First-principles data

reaction Al(N(CH3)2)2Br* → Al(N(CH3)2)Br* + N(CH3)2* on Al-terminated D023-ZrAl3(110) by rev-vdW-DF2 (remark: this method missed its lab check) -> activation energy from the adsorbed reactant 0.67 eV, ETS relative to the gas-phase reactant -2.37 eV
Rh(1,5-cyclooctadiene)* → Rh* + 1,5-cyclooctadiene* on the Rh(100) surface, cod: 1,5-cyclooctadiene by RPBE//rev-vdW-DF2 (remark: the path may rise further; only an estimate, as no saddle converged) -> activation energy from the adsorbed reactant 1.83 eV
reaction Al(iPr-amd)(C2H5)2* → Al(iPr-amd)(C2H5)* + C2H5* on Al-terminated Ni2Al3(10-11), iPr-amd: N,N'-diisopropylacetamidinate by optB88-vdW//rev-vdW-DF2 (remark: the same calculation in rev-vdW-DF2 missed its lab check) -> activation energy from the adsorbed reactant 1.02 eV, ETS relative to the gas-phase reactant -0.91 eV
reaction Mo(PF3)6* → Mo(PF3)5* + PF3* on Mo/Si-terminated tetragonal MoSi2(110) by rev-vdW-DF2 (remark: this method missed its lab check; only an estimate, as no saddle converged) -> activation energy from the adsorbed reactant 1.24 eV, ETS relative to the gas-phase reactant 0.68 eV
the reaction Si2H6* → SiH3SiH2* + H* on Si-terminated NbSi2(10-12) precovered with 3.9 N(CH3)2 per nm², 1.53 nm² cell by RPBE//rev-vdW-DF2 (remark: the layer rearranges into a higher form than its reference, and a lower one may exist; an adsorbed state may be short-lived; the reactant is unbound in this method, so this means little) -> activation energy from the adsorbed reactant 0.02 eV
decomposition of adsorbed Co(CH3N(CH3)CH2CHN(CH3)CH3)Cl2 into adsorbed CoCl2 and adsorbed CH3N(CH3)CH2CHN(CH3)CH3 on the Si-terminated (111) surface of CoSi2 by optB88-vdW//rev-vdW-DF2 (remark: the same calculation in rev-vdW-DF2 missed its lab check; a bond is so stretched that an adsorbate may be little more than its pieces) -> activation energy from the adsorbed reactant 0.18 eV
CH3CH(CH3)OH* dissociation to CH3CH(CH3)O* and H* on the Mo(110) surface at a Cp precoverage of 2.3 nm⁻², 1.75 nm² cell by optB88-vdW//rev-vdW-DF2 (remark: the same calculation in rev-vdW-DF2 missed its lab check on clean surfaces' barriers) -> activation energy from the adsorbed reactant 0.23 eV
acetylacetonate release Ir(CH2CH)(acac)* → Ir(CH2CH)* + acac* on iridium (100), acac: acetylacetonate by optB88-vdW//rev-vdW-DF2 (remark: the same calculation in rev-vdW-DF2 missed its lab check) -> activation energy from the adsorbed reactant 0.78 eV
reaction Ni(CH2CHCH2)(Cp)* → Ni(CH2CHCH)(Cp)* + H* on Si-terminated NiSi2(111) precovered with 5.2 CH3 per nm², 1.15 nm² cell by RPBE//rev-vdW-DF2 (remark: the reactant is unbound in this method, so this means little) -> activation energy from the adsorbed reactant 1.09 eV
the reaction CH3OH* → CH3* + OH* on Ru(0001) precovered with 2.9 PF3 per nm², 1.02 nm² cell by rev-vdW-DF2 (remark: this method missed its lab check on clean surfaces' barriers; the program warned about an electronic state) -> activation energy from the adsorbed reactant 1.69 eV, transition-state energy relative to the separately adsorbed products 2.50 eV, ETS relative to the gas-phase reactant 0.76 eV, ETS(covered) − ETS(clean), both relative to the gas phase -0.16 eV
the reaction HI* → H* + I* on Al-terminated θ-CuAl2(001) precovered with 6.8 I per nm², 1.46 nm² cell by RPBE//rev-vdW-DF2 (remark: the surface itself rearranges; the barrier may be too low, as DFT didn't follow the whole path) -> activation energy from the adsorbed reactant 1.15 eV, transition-state energy relative to the separately adsorbed products 0.74 eV, ETS relative to the gas-phase reactant 1.24 eV
SiCl4* → SiCl3* + Cl* on Ni/Si-terminated NiSi(111) with 0.6 iPr-dad per nm², 1.54 nm² cell, iPr-dad: 1,4-diisopropyl-1,4-diazabutadiene by RPBE//rev-vdW-DF2 (remark: the saddle is mainly another motion than the bond's breaking; the reactant is unbound in this method, so this means little) -> activation energy from the adsorbed reactant 0.72 eV